Computed values

Q: What does r²SCAN give for a Zn atom (bonded to 4 O; 3.88 Å from the defect) at an O vacancy (charge 0; the missing O was bonded to 1 Ga and 3 Zn; nearest metals Ga at 1.4 Å, Zn at 1.7 Å, Zn at 2.0 Å, Zn at 2.3 Å and Zn at 3.4 Å) in a-Ga-Zn-O (cation ratio Ga:Zn = 1:5) (remark: not checked against measurements; a learned potential made the glass; with the core hole its sign may differ)?
A: The initial-state ΔBE(Zn 1s) vs. the Zn mean in the defect-free film is 0.05 eV and the Zn 1s BE shift (initial state only, same atom, defective minus pristine) is 0.35 eV.

Q: What does r²SCAN give for a Zn atom (bonded to 5 O; 2.83 Å from the defect) at interstitial H (charge -1; as a hydroxyl; nearest metals In at 2.6 Å, In at 2.6 Å, Zn at 2.8 Å, In at 2.9 Å and Zn at 3.1 Å) in amorphous 2:1:2 indium-gallium-zinc oxide (remark: not checked against measurements; a learned potential made the glass; it may ionize in a larger cell; metals trap two of the electrons, and in HSE06 such forms are almost never as stable as charge +1; without the cell's charged background, about 0.2 eV higher per unit of positive charge; with the core hole its sign may differ)?
A: The initial-state ΔBE(Zn 1s) vs. the Zn mean in the defect-free film is -0.47 eV and the Zn 1s BE shift (initial state only, same atom, defective minus pristine) is -0.17 eV.

Q: What does r²SCAN give for a Zn atom (bonded to 4 O; 2.81 Å from the defect) at an O vacancy holding one H (charge +1; as H on metal; the missing O was bonded to 2 In and 2 Zn; nearest metals Zn at 2.0 Å, In at 2.2 Å, Zn at 2.3 Å, In at 2.4 Å and In at 2.8 Å) in a-In-Zn-O (cation ratio In:Zn = 1:5) (remark: not checked against measurements; a learned potential made the glass; without the cell's charged background, about 0.2 eV higher per unit of positive charge; with the core hole its sign may differ)?
A: The initial-state ΔBE(Zn 1s) vs. the Zn mean in the defect-free film is 0.07 eV and the Zn 1s BE shift (initial state only, same atom, defective minus pristine) is 0.12 eV.

Q: What does r²SCAN give for a Zn atom (bonded to 3 O and 1 H; to 3 O without the defect; 1.70 Å from the defect) at an O vacancy holding one H (charge -1; as H on metal; the missing O was bonded to 1 Ga and 3 Zn; nearest metals Zn at 1.7 Å, Zn at 1.9 Å, Ga at 2.2 Å, Zn at 2.6 Å and Ga at 3.2 Å) in amorphous Ga-Zn oxide (Ga:Zn = 1:1) (remark: not checked against measurements; a learned potential made the glass; metals trap two of the electrons; without the cell's charged background, about 0.2 eV higher per unit of positive charge; with the core hole its sign may differ)?
A: The initial-state ΔBE(Zn 1s) vs. the Zn mean in the defect-free film is 0.15 eV and the Zn 1s BE shift (initial state only, same atom, defective minus pristine) is -0.48 eV.

Task: estimate the r²SCAN result for a Zn atom (bonded to 5 O; 3.63 Å from the defect) at an O vacancy holding one H (charge -1; as H on metal; the missing O was bonded to 1 In and 3 Zn; nearest metals Zn at 2.0 Å, Zn at 2.2 Å, In at 2.2 Å, Zn at 2.4 Å and Zn at 3.2 Å) in amorphous 2:1:3 indium-gallium-zinc oxide (remark: not checked against measurements; a learned potential made the glass; it may ionize in a larger cell; metals trap two of the electrons, and in HSE06 such forms are almost never as stable as charge +1; without the cell's charged background, about 0.2 eV higher per unit of positive charge; with the core hole its sign may differ).
Answer: initial-state ΔBE(Zn 1s) vs. the Zn mean in the defect-free film -0.42 eV and Zn 1s BE shift (initial state only, same atom, defective minus pristine) 0.09 eV

Task: estimate the r²SCAN result for a Zn atom (with a share of the trapped electrons; neighbours O at 2.03 and 2.05 Å; nearest metal Zn at 2.64 Å; 2.63 Å from the defect) at interstitial H (charge -1; as a hydroxyl; nearest metals Zn at 2.4 Å, Zn at 2.6 Å, Zn at 2.6 Å, Zn at 2.6 Å and Zn at 2.7 Å) in amorphous Ga-Zn oxide (Ga:Zn = 1:2) (remark: not checked against measurements; a learned potential made the glass; metals trap two of the electrons, and in HSE06 such forms are almost never as stable as charge +1; includes a lasting rearrangement of the glass; without the cell's charged background, about 0.2 eV higher per unit of positive charge; with the core hole its sign may differ).
Answer: initial-state ΔBE(Zn 1s) vs. the Zn mean in the defect-free film 0.94 eV and Zn 1s BE shift (initial state only, same atom, defective minus pristine) 0.01 eV

Task: estimate the r²SCAN result for a Zn atom (bonded to 3 O and 1 H; to 5 O without the defect; 1.70 Å from the defect) at interstitial H (charge -1; as H on metal; nearest metals Zn at 1.7 Å, Zn at 1.7 Å, Ga at 2.9 Å, Zn at 3.1 Å and Ga at 3.4 Å) in amorphous 1:3:6 indium-gallium-zinc oxide (remark: not checked against measurements; a learned potential made the glass; usually not the lowest form at this charge; without the cell's charged background, about 0.2 eV higher per unit of positive charge; with the core hole its sign may differ).
Answer: initial-state ΔBE(Zn 1s) vs. the Zn mean in the defect-free film 0.38 eV and Zn 1s BE shift (initial state only, same atom, defective minus pristine) 0.27 eV

Q: What does r²SCAN give for a Zn atom (bonded to 4 O; 3.43 Å from the defect) at an O vacancy (charge 0; the missing O was bonded to 3 Ga; nearest metals Ga at 1.3 Å, Ga at 1.8 Å, Ga at 2.9 Å, Zn at 3.4 Å and Ga at 3.5 Å) in a-Ga-Zn-O (cation ratio Ga:Zn = 2:1) (remark: not checked against measurements; a learned potential made the glass; includes a lasting rearrangement of the glass; with the core hole its sign may differ)?
A: The initial-state ΔBE(Zn 1s) vs. the Zn mean in the defect-free film is -0.51 eV and the Zn 1s BE shift (initial state only, same atom, defective minus pristine) is -0.27 eV.

Task: estimate the r²SCAN result for a Zn atom (bonded to 4 O; 3.70 Å from the defect) at an O vacancy holding one H (charge +1; as H on metal; the missing O was bonded to 1 In and 3 Zn; nearest metals Zn at 2.0 Å, Zn at 2.1 Å, In at 2.4 Å, Zn at 2.8 Å and Zn at 3.4 Å) in a-In-Zn-O (cation ratio In:Zn = 1:3) (remark: not checked against measurements; a learned potential made the glass; without the cell's charged background, about 0.2 eV higher per unit of positive charge; with the core hole its sign may differ).
Answer: initial-state ΔBE(Zn 1s) vs. the Zn mean in the defect-free film 0.09 eV and Zn 1s BE shift (initial state only, same atom, defective minus pristine) 0.15 eV

Task: estimate the r²SCAN result for a Zn atom (neighbours O at 1.87, 1.96 and 1.98 Å; nearest metal In at 3.19 Å; 2.28 Å from the defect) at an O vacancy (charge +2; the missing O was bonded to 2 In and 2 Zn; nearest metals Zn at 2.3 Å, In at 2.3 Å, In at 2.4 Å, Zn at 2.9 Å and Zn at 3.2 Å) in amorphous 1:1:2 indium-gallium-zinc oxide (remark: not checked against measurements; a learned potential made the glass; includes a lasting rearrangement of the glass; without the cell's charged background, about 0.2 eV higher per unit of positive charge; with the core hole its sign may differ).
Answer: initial-state ΔBE(Zn 1s) vs. the Zn mean in the defect-free film 1.25 eV and Zn 1s BE shift (initial state only, same atom, defective minus pristine) 1.42 eV

Q: What does r²SCAN give for a Zn atom (bonded to 4 O; to 5 O without the defect; 2.59 Å from the defect) at an O vacancy with one H 2.4 Å away (charge -1; as H on metal; the missing O was bonded to 2 In, 1 Ga and 1 Zn; the metals nearest to the vacant site are In at 1.5 Å, In at 1.8 Å, Zn at 2.6 Å, Ga at 2.9 Å and Zn at 3.7 Å) in amorphous 5:1:3 indium-gallium-zinc oxide (remark: not checked against measurements; a learned potential made the glass; it may ionize in a larger cell; metals trap two of the electrons, and in HSE06 such forms are almost never as stable as charge +1; without the cell's charged background, about 0.2 eV higher per unit of positive charge; with the core hole its sign may differ)?
A: The initial-state ΔBE(Zn 1s) vs. the Zn mean in the defect-free film is -0.09 eV and the Zn 1s BE shift (initial state only, same atom, defective minus pristine) is 0.18 eV.

Task: estimate the r²SCAN result for a Zn atom (bonded to 4 O; 3.38 Å from the defect) at two interstitial H from a split H2 (charge 0; as one H on metal and a hydroxyl; the metals nearest to either H are In at 1.7 Å, Zn at 2.4 Å, Zn at 2.4 Å, In at 2.8 Å and Zn at 3.4 Å) in underdense amorphous InGaZnO4 of density 4.75 g/cm³ (remark: not checked against measurements; a learned potential made the glass; the structure isn't a minimum in HSE06; with the core hole its sign may differ).
Answer: initial-state ΔBE(Zn 1s) vs. the Zn mean in the defect-free film -0.22 eV and Zn 1s BE shift (initial state only, same atom, defective minus pristine) 0.14 eV

Task: estimate the r²SCAN result for a Zn atom (neighbours O at 1.95, 2.04, 2.05, 2.11 and 2.45 Å; H at 1.97 Å; nearest metal Zn at 2.72 Å; 1.97 Å from the defect) at interstitial H (charge -1; as H on metal; nearest metals Zn at 2.0 Å, In at 2.0 Å, Zn at 2.0 Å, Zn at 2.3 Å and Zn at 3.1 Å) in a-In-Zn-O (cation ratio In:Zn = 2:1) (remark: not checked against measurements; a learned potential made the glass; it may ionize in a larger cell; usually not the lowest form at this charge; without the cell's charged background, about 0.2 eV higher per unit of positive charge; with the core hole its sign may differ).
Answer: initial-state ΔBE(Zn 1s) vs. the Zn mean in the defect-free film -0.09 eV and Zn 1s BE shift (initial state only, same atom, defective minus pristine) -0.10 eV

Task: estimate the r²SCAN result for a Zn atom (bonded to 4 O; 3.76 Å from the defect) at an O vacancy (charge +2; the missing O was bonded to 2 In and 2 Zn; nearest metals Zn at 2.2 Å, In at 2.5 Å, Zn at 2.6 Å, In at 2.6 Å and Zn at 3.3 Å) in a-In-Zn-O (cation ratio In:Zn = 1:2) (remark: not checked against measurements; a learned potential made the glass; without the cell's charged background, about 0.2 eV higher per unit of positive charge; with the core hole its sign may differ).
Answer: initial-state ΔBE(Zn 1s) vs. the Zn mean in the defect-free film 0.15 eV and Zn 1s BE shift (initial state only, same atom, defective minus pristine) 0.14 eV

Task: estimate the r²SCAN result for a Zn atom (bonded to 4 O; 3.16 Å from the defect) at interstitial H (charge -1; as a hydroxyl; nearest metals In at 2.6 Å, In at 2.7 Å, In at 2.8 Å, Zn at 3.2 Å and In at 3.2 Å) in amorphous In-Ga-Zn oxide (In:Ga:Zn = 4:1:1) (remark: not checked against measurements; a learned potential made the glass; it may ionize in a larger cell; metals trap two of the electrons, and in HSE06 such forms are almost never as stable as charge +1; without the cell's charged background, about 0.2 eV higher per unit of positive charge; with the core hole its sign may differ).
Answer: initial-state ΔBE(Zn 1s) vs. the Zn mean in the defect-free film 0.49 eV and Zn 1s BE shift (initial state only, same atom, defective minus pristine) 0.15 eV

Task: estimate the r²SCAN result for a Zn atom (bonded to 5 O; to 4 O without the defect; 3.28 Å from the defect) at interstitial H (charge -1; as H on metal; nearest metals Ga at 1.5 Å, Ga at 2.4 Å, Ga at 2.6 Å, Ga at 3.0 Å and Ga at 3.1 Å) in a-Ga-Zn-O (cation ratio Ga:Zn = 5:1) (remark: not checked against measurements; a learned potential made the glass; usually not the lowest form at this charge; without the cell's charged background, about 0.2 eV higher per unit of positive charge; with the core hole its sign may differ).
Answer: initial-state ΔBE(Zn 1s) vs. the Zn mean in the defect-free film -0.09 eV and Zn 1s BE shift (initial state only, same atom, defective minus pristine) -0.13 eV